Relaxed structures from a DFT study of interstitial H near the interface of Al2O3 on Al0.25Ga0.75N(0001)

They can include metastable forms and reference structures, such as a clean host or a free molecule. Learned potentials proposed many of the starting structures, and made any amorphous part.

A periodic cell (Al142Ga112H9N150O158, charge +1), relaxed in HSE06:
571
Lattice="11.037 11.47 0 -11.92 11.47 0 -0.3357 -0.4538 23.5157" pbc="T T T"
N -8.427 12.373 0.001
N 3.05 12.356 0.017
N -6.334 14.661 0.04
N 5.136 14.65 0.043
N 2.544 3.99 0.092
N -0.522 4.79 0.123
N -3.63 5.493 0.066
N 0.801 10.092 0.066
N 2.092 15.471 0.123
N -0.955 16.271 0.136
N -4.055 16.974 0.094
N 0.365 21.566 0.067
N 0.357 1.683 0.204
N 4.711 6.297 0.214
N -4.554 8.597 0.185
N 6.92 8.598 0.193
N -7.525 9.342 0.247
N -0.078 13.155 0.212
N -3.171 13.875 0.181
N 8.283 13.868 0.157
N 4.273 17.764 0.204
N 1.738 7.08 0.279
N -1.435 7.841 0.321
N 3.945 9.332 0.255
N -2.361 10.922 0.328
N 9.115 10.925 0.331
N -5.377 11.643 0.32
N 6.093 11.635 0.323
N 1.301 18.558 0.288
N -1.87 19.321 0.339
Al -6.738 12.93 0.73
Al 4.731 12.93 0.73
Ga -9.744 13.653 0.73
Ga 1.747 13.651 0.731
Ga -4.541 15.197 0.71
Ga 6.906 15.19 0.69
Ga -1.005 3.003 0.76
Ga 1.23 5.253 0.8
Ga -1.906 6.001 0.811
Ga -4.936 6.766 0.778
Ga -8.909 10.627 0.76
Ga 2.564 10.627 0.763
Ga -0.52 11.342 0.813
Ga -1.422 14.482 0.778
Ga -7.6 15.947 0.774
Ga 3.881 15.937 0.769
Ga 0.795 16.73 0.818
Ga -2.33 17.479 0.831
Ga -5.374 18.239 0.791
Al 3.052 19.05 0.848
Ga -0.964 22.809 0.814
Al 3.485 7.581 0.854
Ga 0.355 8.353 0.854
Ga -2.808 9.093 0.898
Ga 8.668 9.097 0.906
Al -5.807 9.841 0.861
Al 5.662 9.839 0.867
Al -3.626 12.191 0.891
Al 7.839 12.189 0.887
Ga -0.078 19.826 0.864
N -0.965 2.97 2.709
N 4.314 4.491 2.725
N -4.956 6.801 2.733
N 6.521 6.8 2.743
N 3.396 7.562 2.738
N -5.819 9.896 2.746
N -8.926 10.676 2.716
N 2.548 10.67 2.723
N -6.75 12.87 2.667
N 4.726 12.865 2.674
N -9.768 13.642 2.697
N 1.712 13.642 2.705
N -1.4 14.445 2.724
N -4.523 15.199 2.697
N 6.954 15.197 2.687
N 3.873 15.964 2.727
N 2.958 19.037 2.734
N 1.242 5.3 2.751
N -1.867 6.014 2.763
N 0.391 8.307 2.793
N -2.754 9.091 2.814
N 8.722 9.092 2.821
N 5.656 9.891 2.752
N -0.532 11.373 2.755
N 10.947 11.372 2.754
N -3.678 12.156 2.766
N 7.797 12.153 2.764
N 0.801 16.777 2.768
N -2.305 17.487 2.78
N -0.046 19.781 2.801
Ga 2.548 3.977 3.349
Ga -7.609 9.37 3.348
Al -5.417 11.656 3.34
Al 6.056 11.654 3.34
Al -8.477 12.405 3.337
Al 2.999 12.402 3.339
Ga -6.282 14.667 3.326
Ga 5.194 14.665 3.32
Ga 0.362 1.699 3.356
Ga -0.53 4.748 3.378
Ga -3.65 5.504 3.356
Ga 4.75 6.287 3.356
Al 1.68 7.045 3.375
Ga -1.412 7.807 3.383
Ga -4.526 8.581 3.404
Ga 6.95 8.581 3.411
Ga 3.864 9.368 3.352
Ga 0.807 10.116 3.399
Ga -2.315 10.89 3.396
Ga 9.16 10.891 3.396
Ga -0.074 13.168 3.363
Ga -3.182 13.947 3.363
Ga 8.289 13.947 3.354
Ga 2.109 15.447 3.35
Ga -0.965 16.221 3.394
Ga -4.088 16.978 3.367
Ga 4.311 17.756 3.351
Al 1.244 18.518 3.38
Ga -1.851 19.282 3.391
Ga 0.369 21.59 3.4
N 6.076 11.648 5.24
N -5.401 11.651 5.24
N 0.312 1.722 5.312
N -2.699 2.476 5.312
N 2.543 3.977 5.298
N -0.552 4.707 5.337
N -3.67 5.545 5.308
N -6.686 6.316 5.309
N 4.792 6.313 5.312
N 1.663 7.034 5.273
N -1.445 7.838 5.332
N -7.64 9.389 5.297
N 3.836 9.386 5.301
N -10.652 10.128 5.343
N 0.823 10.126 5.344
N -2.308 10.84 5.347
N 9.171 10.839 5.347
N -8.516 12.37 5.253
N 2.96 12.366 5.256
N -0.13 13.192 5.319
N -3.139 13.948 5.319
N -6.278 14.686 5.281
N 5.2 14.684 5.277
N 2.101 15.446 5.301
N -4.111 17.015 5.319
N 1.224 18.507 5.278
N -1.885 19.309 5.339
N -4.492 8.564 5.354
N 6.985 8.561 5.36
N -0.993 16.178 5.351
Ga 2.095 2.193 5.945
Al -0.977 2.958 5.941
Ga -4.068 3.734 5.912
Ga 4.318 4.507 5.895
Ga 1.221 5.254 5.949
Ga -1.876 6.027 5.916
Al -4.95 6.807 5.906
Al 6.526 6.805 5.915
Ga -8.049 7.584 5.916
Ga 3.427 7.581 5.918
Ga 0.345 8.327 5.935
Al -2.746 9.086 5.929
Al 8.732 9.085 5.932
Ga -5.848 9.87 5.913
Ga 5.628 9.868 5.914
Al -8.927 10.633 5.923
Al 2.548 10.632 5.925
Ga 7.84 12.15 5.921
Ga -3.636 12.151 5.926
Ga -6.745 12.901 5.903
Ga 4.731 12.899 5.898
Ga 1.654 13.662 5.948
Ga -4.507 15.204 5.923
Ga 3.877 15.977 5.89
Ga -2.317 17.497 5.926
Ga -0.093 19.798 5.938
Ga -0.09 -0.081 5.959
Ga -0.532 11.389 5.964
Al -1.417 14.428 5.951
Ga 0.782 16.725 5.954
N 4.267 4.496 7.835
N -4.948 6.808 7.793
N 6.527 6.805 7.804
N -2.727 9.1 7.825
N 8.749 9.095 7.827
N -8.911 10.609 7.822
N 2.564 10.607 7.826
N 4.714 12.916 7.849
N 3.825 15.967 7.831
N -0.058 -0.053 7.916
N 2.057 2.228 7.922
N -0.983 2.904 7.853
N -4.046 3.701 7.864
N 1.249 5.226 7.924
N -1.863 6.013 7.857
N -8.048 7.625 7.87
N 3.431 7.62 7.872
N 0.346 8.316 7.884
N -5.896 9.878 7.862
N 5.581 9.875 7.861
N -0.501 11.42 7.921
N -3.638 12.177 7.885
N 7.839 12.174 7.879
N -6.762 12.919 7.854
N 1.614 13.698 7.925
N -1.425 14.376 7.862
N -4.488 15.171 7.876
N 0.807 16.697 7.93
N -2.306 17.482 7.867
N -0.094 19.786 7.887
Al -2.736 2.448 8.448
Ga -6.722 6.299 8.41
Ga 4.753 6.295 8.424
Ga -4.518 8.618 8.431
Ga 6.956 8.618 8.437
Ga -6.298 14.708 8.447
Ga 5.181 14.705 8.433
Al 0.327 1.688 8.533
Al 2.569 3.971 8.477
Ga -0.575 4.719 8.494
Ga -3.64 5.523 8.459
Ga 1.675 7.054 8.504
Ga -1.423 7.794 8.5
Al -7.624 9.38 8.469
Al 3.853 9.378 8.468
Ga -10.667 10.094 8.531
Ga 0.806 10.096 8.534
Ga -2.286 10.888 8.497
Ga 9.192 10.884 8.488
Ga -5.421 11.664 8.5
Ga 6.054 11.662 8.496
Ga -8.525 12.391 8.505
Ga 2.951 12.391 8.508
Al -0.114 13.16 8.543
Al -3.175 13.921 8.462
Al 2.128 15.44 8.478
Ga -1.016 16.189 8.506
Ga -4.082 16.993 8.47
Ga 1.236 18.523 8.508
Ga -1.863 19.263 8.504
N -2.713 2.469 10.33
N -6.712 6.278 10.331
N 4.761 6.27 10.35
N -3.152 13.943 10.347
N 2.644 3.981 10.391
N -3.67 5.535 10.408
N -1.421 7.76 10.448
N -4.541 8.696 10.366
N 6.931 8.696 10.373
N -7.628 9.416 10.37
N 3.848 9.413 10.366
N -2.268 10.886 10.444
N 9.213 10.877 10.433
N -6.327 14.744 10.388
N 5.155 14.739 10.37
N 2.205 15.449 10.39
N -4.115 17.007 10.42
N 0.297 1.679 10.486
N -0.61 4.699 10.464
N 1.687 7.03 10.479
N -10.621 10.043 10.497
N 0.845 10.046 10.501
N -5.463 11.676 10.463
N 6.013 11.674 10.458
N -8.553 12.362 10.476
N 2.922 12.361 10.479
N -0.143 13.154 10.496
N -1.051 16.168 10.478
N 1.25 18.496 10.484
N -1.859 19.228 10.452
Ga -4.083 3.716 10.904
Ga 1.224 5.203 10.879
Ga -4.976 6.864 10.949
Ga -4.523 15.187 10.924
Ga 0.787 16.667 10.89
Ga 2.081 2.227 11.045
Al -1.033 2.932 11.017
Al 4.369 4.556 11.007
Ga 6.498 6.867 10.957
Ga -7.985 7.595 10.967
Ga 3.488 7.598 10.969
Ga -2.733 9.109 10.992
Ga 8.742 9.104 10.989
Al -5.882 9.905 10.975
Al 5.588 9.908 10.986
Ga 7.836 12.153 11.038
Ga -6.799 12.983 11.027
Ga 4.678 12.983 11.024
Al -1.469 14.402 11.043
Al 3.936 16.031 10.979
Ga 0.334 8.259 11.14
Al -8.926 10.608 11.114
Al 2.548 10.602 11.109
Ga -3.641 12.159 11.054
Ga 1.639 13.699 11.063
Ga -0.103 19.725 11.143
Ga -1.945 6.011 11.162
Ga -11.984 11.277 11.162
Ga -0.505 11.289 11.18
Ga -2.386 17.479 11.17
H -3.609 12.188 12.594
H 7.884 12.163 12.572
O 1.131 4.994 12.713
O -4.872 7.34 12.716
O 6.586 7.34 12.726
O -6.131 9.892 12.719
O 5.324 9.906 12.729
O 6.879 14.848 12.74
O 4.283 16.228 12.746
O 0.699 16.446 12.721
O -1.089 2.986 12.843
O -7.601 7.475 12.771
O 3.863 7.484 12.776
O -2.411 8.968 12.816
O 4.293 13.489 12.846
O -4.605 14.835 12.758
O -7.235 16.202 12.799
O -2.862 20.415 12.811
O -8.879 10.831 12.929
O 2.583 10.789 12.907
O -7.191 13.479 12.854
O -1.527 14.44 12.872
O 1.881 2.42 12.971
O -2.477 6.117 12.999
O 0.233 7.885 13.043
O -0.248 10.733 12.99
O 1.431 13.887 12.989
O -2.932 17.573 13.008
O -0.679 22.149 12.957
O -0.211 19.334 13.052
Al -3.317 7.654 13.548
Al 0.51 3.537 13.602
Al -6.245 14.833 13.646
Al 5.238 14.858 13.621
Al -3.773 19.11 13.55
Al -2.737 2.868 13.727
Al -6.148 8.27 13.683
Al 5.315 8.296 13.693
Al 0.066 15.012 13.663
Al 3.976 6.056 13.804
Al 0.825 6.379 13.777
Al -7.291 10.7 13.812
Al 4.153 10.731 13.833
Al -3.178 14.314 13.751
Al 3.544 17.501 13.793
Al 0.385 17.827 13.783
Al -0.909 9.204 13.939
Al -1.357 20.647 13.921
Al -8.606 13.598 13.985
Al 2.881 13.625 13.983
Al -10.377 11.161 14.177
Al 1.132 11.157 14.189
O -0.381 5.422 14.62
O -3.248 12.742 14.624
O 8.189 12.748 14.557
O -0.82 16.828 14.605
O 1.962 17.627 14.644
O 2.395 6.157 14.659
O -4.519 8.557 14.747
Al -2.159 5.716 14.787
O 6.957 8.555 14.754
O -6.427 11.867 14.823
O 5.088 11.867 14.82
O 3.703 14.995 14.846
Al -2.599 17.168 14.793
O 0.324 0.837 14.917
O -6.374 6.766 14.907
O 5.091 6.782 14.919
O -7.227 9.288 14.854
O 4.237 9.304 14.869
O -7.779 14.891 14.932
O -2.449 3.956 15.042
O -1.913 7.616 14.986
O 2.649 12.154 14.998
O -2.343 19.062 14.984
O 0.74 9.652 15.126
O -2.012 10.2 15.116
O 9.457 10.175 15.087
O -8.903 12.208 15.08
O -0.011 12.271 15.065
O -5.228 14.364 15.088
O 6.24 14.393 15.083
O -2.909 15.421 15.054
O 0.295 21.149 15.134
Al 9.636 11.899 15.183
O 0.802 3.375 15.336
Al -1.761 11.921 15.256
Al -4.9 12.543 15.425
Al 6.582 12.567 15.423
O 0.392 14.819 15.399
O -3.958 5.848 15.536
O -4.416 17.311 15.558
Al -3.482 9.543 15.83
Al 7.995 9.536 15.835
Al -4.971 7.234 16
Al 6.499 7.237 16.006
Al -3.975 4.137 16.182
Al -4.428 15.596 16.185
Al -0.138 4.759 16.317
Al -0.563 16.207 16.326
Al 0.396 1.951 16.369
Al 2.348 6.334 16.429
O -4.242 11.008 16.394
O 7.291 11.023 16.397
Al -7.433 12.208 16.373
Al 4.065 12.215 16.358
Al 1.915 17.8 16.414
Al -7.452 9.004 16.538
Al 4.02 9.02 16.557
Al 0.099 13.397 16.557
Al 3.918 15.32 16.588
O -1.26 1.312 16.688
O -8.968 8.085 16.707
O 2.503 8.088 16.732
Al -7.611 15.259 16.661
O -1.739 5.698 16.819
Al 0.981 9.111 16.773
O -1.622 12.755 16.779
O -2.175 17.164 16.825
Al 0.547 20.563 16.763
O 0.751 6.105 16.926
Al -1.854 7.479 16.904
O 0.304 17.598 16.876
Al -2.282 18.943 16.893
O -3.508 8.181 16.98
O -5.808 12.801 17.033
O 5.713 12.801 17.034
O -3.937 19.648 16.982
O 3.378 13.728 17.139
O -6.175 7.934 17.217
O 5.303 7.939 17.228
O -6.014 15.837 17.249
O 5.496 15.876 17.238
O 3.251 5.088 17.317
O -0.679 8.768 17.301
O -7.546 10.634 17.291
O 3.95 10.652 17.3
O 2.835 16.575 17.29
O -1.113 20.238 17.291
H -9.611 12.893 17.438
O -8.168 13.678 17.361
O -0.168 3.378 17.518
O -10.506 12.542 17.649
O -0.659 14.879 17.552
O -2.972 3.7 17.665
O -3.442 15.18 17.678
Al -1.864 2.374 17.945
Al -4.774 11.756 17.922
Al 6.736 11.761 17.924
O 1.057 12.796 18
Al -2.319 13.857 17.951
O -9.901 9.759 18.367
O 1.559 9.802 18.361
Al -2.405 5.251 18.552
O -3.448 12.57 18.642
Al -2.82 16.723 18.555
O 8.065 12.572 18.66
Al 2.822 13.702 18.817
O -1.77 7.114 18.863
Al -6.408 7.572 18.941
O -2.186 18.604 18.866
Al 5.064 7.587 18.953
Al -1.208 9.209 18.976
Al -5.957 16.063 19.046
Al -1.651 20.642 18.971
O -5.602 10.71 19.083
O 5.907 10.709 19.08
Al -10.401 11.316 19.089
Al 1.074 11.384 19.1
Al 5.446 16.008 19.058
O -1.072 22.377 19.146
O 2.164 3.511 19.245
Al 2.92 5.231 19.233
O -2.806 10.024 19.215
O 8.69 10.016 19.234
Al -7.423 10.537 19.192
Al 4.082 10.57 19.212
O -0.64 10.922 19.183
Al -8.359 13.774 19.201
O 1.659 15.056 19.217
Al 2.487 16.679 19.245
Al 0.285 3.388 19.323
O 4.667 5.907 19.298
O -7.741 8.709 19.268
O 3.734 8.728 19.264
Al -0.172 14.832 19.336
O 4.209 17.383 19.306
O -0.842 2.018 19.428
O -0.824 4.841 19.448
O 1.686 6.555 19.377
O -8.607 11.979 19.405
O 1.241 18.02 19.365
Al 1.936 8.368 19.528
O 2.95 11.992 19.468
O -1.384 13.538 19.482
O 4.341 14.66 19.535
O -1.27 16.321 19.49
Al 1.502 19.809 19.54
O -3.949 5.112 19.575
Al 9.414 11.842 19.567
Al -2.083 11.861 19.56
O -6.91 14.672 19.644
O -4.353 16.623 19.593
Al -0.195 6.572 19.676
Al -4.384 9.616 19.726
Al 7.106 9.61 19.732
Al -0.624 18.038 19.699
O -4.993 8.023 19.808
O 6.488 8.021 19.817
O 0.112 8.418 19.947
O -0.324 19.894 19.967
O -10.355 11.11 21.01
O 1.137 11.121 21.018
O 0.545 3.552 21.199
O 3.078 5.02 21.155
O -7.53 10.536 21.158
O 3.978 10.528 21.186
O 6.271 13.472 21.225
O 0.102 14.996 21.221
O 2.604 16.503 21.175
O 2.039 8.587 21.346
O -2.607 11.993 21.298
O 8.863 12.004 21.29
O -5.155 13.434 21.294
O -8.501 13.657 21.287
O -0.684 6.269 21.439
O -9.433 8.582 21.353
O 2.959 13.668 21.429
Al 4.779 14.322 21.424
O 5.349 16.146 21.422
O -2.537 3.758 21.468
Al -3.892 5.04 21.514
O -4.252 9.681 21.496
O 7.229 9.686 21.502
Al 2.735 11.843 21.549
Al -6.57 14.365 21.541
O -2.971 15.247 21.497
O -6.085 16.189 21.491
O -1.109 17.756 21.465
O -3.47 6.84 21.604
O -6.659 7.558 21.6
O 4.815 7.562 21.599
O -1.46 9.189 21.619
Al 0.469 9.52 21.634
Al -8.768 11.816 21.572
Al -4.297 16.542 21.552
O -3.898 18.333 21.623
O -1.898 20.67 21.632
Al 0.024 20.971 21.637
Al 2.239 3.56 21.728
Al -0.892 4.462 21.737
Al -1.315 15.938 21.741
Al -4.857 7.993 21.756
Al 6.62 8.002 21.766
Al -3.534 13.508 21.805
Al 7.884 13.505 21.781
Al 1.797 15.022 21.754
Al 4.477 5.822 21.867
Al -7.809 8.919 21.897
Al 3.66 8.925 21.905
Al 4.025 17.279 21.852
Al -1.858 7.452 22.01
Al -2.732 10.389 22.025
Al 8.745 10.399 22.029
Al -2.286 18.935 22.031
H 0.007 1.204 22.701
H -0.425 12.682 22.709
H 1.373 6.66 22.776
H -5.669 11.175 22.812
H 5.786 11.16 22.815
H 0.931 18.124 22.785
